{"formula": "Pd2CoNiSi4", "sg": "P4mm", "case": "periodic 1/1 multilayer", "xc": "optB88-vdW", "V/N [Å3/atom]": 13.3}
{"formula": "Cs2V2I3Br3", "sg": "P-3m1", "case": "2 + 2 superlattice", "xc": "RPBE", "remark": "not the ground state", "magnetic moment per atom [Bohr magnetons per atom]": 0.60}
{"formula": "tetragonal titanium hydride", "xc": "MACE-MPA-0 (machine-learned potential)", "remark": "doubtful: it relaxed to a cell whose proportions differ from the given one's by over 8%", "ΔEf [eV per atom]": -0.57, "expt.": "formation enthalpy -144.3 kJ/mol (298.15 K)"}
{"formula": "CoCuAs4", "sg": "P-1", "xc": "LDA", "ΔEf [eV per atom]": -0.08}